First-principles data

formula	case	functional	remark	result
adsorbate-free Ir(111)	C atom (bonded to 2 H, N and C) of intact adsorbed HNEtMe, adsorbed at an areal density of 0.98/nm²	RPBE ΔSCF on r2SCAN+rVV10 geometries	its lab check passed, but had no case like this	BE(C 1s) relative to the Fermi edge with single-line experimental calibration 285.52 eV
amorphous indium gallium zinc oxide with an atomic ratio of In:Ga:Zn = 1:2:1	O atom (bonded to 1 In and 2 Ga; 2.88 Å from the defect) at an O vacancy holding one H (charge +1; as H on metal; the missing O was bonded to 1 In and 2 Ga; nearest metals Ga at 1.8 Å, In at 2.3 Å, Zn at 2.8 Å, Zn at 2.8 Å and Zn at 3.1 Å)	HSE06 on r2SCAN geometries	such values missed their lab check; a learned potential made the glass	C_Q(¹⁷O) 6.22 MHz
AlH(CH<sub>3</sub>)<sub>2</sub>(ad) → Al(CH<sub>3</sub>)<sub>2</sub>(ad) + H(ad) on NiAl(110) (Al/Ni-terminated) with dmap precoverage 2.4 nm⁻²	1.64 nm² cell, dmap: 1-dimethylamino-2-propoxide	rev-vdW-DF2	this method missed its lab check on clean surfaces' barriers; the layer rearranges into a higher form than its reference, and a lower one may exist; an adsorbed state may be short-lived; the layer has a lower arrangement that the search missed; only an estimate, as no saddle converged; the top lies below the separated reactants or products	E<sub>a</sub> from the adsorbed reactant -0.08 eV
amorphous Ga-Zn oxide (Ga:Zn = 2:1)	Zn atom (bonded to 3 O at 1.86 to 1.93 Å), defect-free, quenched sample 8	LAK on r2SCAN geometries	such values missed their lab check; a learned potential made the glass	⁶⁷Zn quadrupole coupling constant (C_Q) 50.3 MHz
monoclinic ZrO<sub>2</sub>	C<sub>O</sub>–C<sub>O</sub> pair, charge -1, spin 1/2, on the O site with 4 Zr at a mean 2.21 Å and the O site with 3 Zr at a mean 2.09 Å, about C1 symmetry, nucleus: Zr with 6 O at 2.11 to 2.21 Å and 1 C at 2.41 Å, 2.95 Å from the atom with the most spin	HSE	not checked against measurements; this charge is never the stable one	C<sub>Q</sub>(⁹¹Zr) -20.2 MHz; quadrupole asymmetry parameter 0.30
dimerized Si<sub>0.5</sub>Ge<sub>0.5</sub>(100)-(2×1) with all dimer atoms singly capped by hydrogen	etch step H(g) → H (on the site's neighbour Si), with none of the surface's bonds parted (the first reaction of H• near the Si-Si back bond of (*Si)2SiH2; once the site has reacted with 1 H2), near the site: one Si that starts bonded to Si at 2.35, Si at 2.36, Si at 2.39 and Ge at 2.41 Å, 1.22 nm² cell	r2SCAN+rVV10	one random arrangement of the alloy	zero-point energy correction to the reaction energy relative to the separated reactants 0.15 eV
hexagonal GaN (P63mc) with Y substituting for 2.78% of the Ga atoms (1.2×10²¹ cm⁻³)	regularly spaced neutral dopants, constrained to the pristine r2SCAN cell, no SO coupling	r²SCAN	not checked against measurements	mean energy of the Y d level in the conduction band relative to the VBM 5.35 eV; lowest energy of the yttrium d level in the conduction band, referenced to the top of the valence band 5.12 eV; top of the Y d states in the conduction band, measured from the valence band maximum 5.61 eV; occupancy of the Y d level in the conduction band 0.0 %; Y character of the Y d level in the conduction band 33 %
the reaction Hf(NH3)CpCl3* → Hf(NH3)CpCl2* + Cl* on Hf/N-terminated HfN(100)	-	optB88-vdW//rev-vdW-DF2	the same calculation in rev-vdW-DF2 missed its lab check; an adsorbate's ring lies on the surface, and has nearly left its metal	E<sub>a</sub> from the adsorbed reactant 0.61 eV
interstitial hydrogen in amorphous indium germanium oxide (In:Ge = 5:1)	charge state q = +1, hydroxyl with r(O–In) = 2.18, 2.25, 2.32 Å and r(H···O) = 1.93 Å to the next O	r²SCAN	a learned potential made the glass; this method's wavenumbers just missed their lab check	O-H stretching frequency in the harmonic approximation 3663 1/cm; R_O-H 0.970 Å; Q<sub>B</sub>(H) 0.61 e
β-Si<sub>3</sub>N<sub>4</sub>	Al<sub>Si</sub>–Ti<sub>Si</sub> pair, charge 0, spin 1/2, about C1 symmetry, nucleus: N with 3 Si at 1.74 to 1.76 Å, 2.86 Å from the atom with the most spin	HSE	-	a<sub>iso</sub>(¹⁴N) 5.72 MHz; ¹⁴N anisotropic hyperfine constant b (A∥ = a + 2b) 5.35 MHz; C<sub>Q</sub>(¹⁴N) -1.43 MHz; quadrupole asymmetry parameter 0.06; net spin within the atom's Voronoi cell 0.093 electrons; spin-up minus spin-down s occupation in the atom's PAW sphere 0.003 electrons
gaseous SiF3(dmae)	name: (2-dimethylaminoethoxy)trifluorosilane	binary-encounter-Bethe (BEB) theory on Hartree-Fock orbitals with an ωB97M-V threshold	this method missed its lab check	maximum total ionisation cross section by electron impact 17.3 Å²
atomic I adsorbed on Si-terminated NbSi2(10-12) precovered with 7.8 F per nm²	1.53 nm² cell	rev-vdW-DF2	this method missed its lab check on clean surfaces; the surface itself rearranges; the layer has a lower arrangement that the search missed	adsorption energy, with more negative values meaning stronger binding -2.71 eV; E<sub>ads</sub> − E<sub>ads</sub>(clean surface), positive if weaker 0.10 eV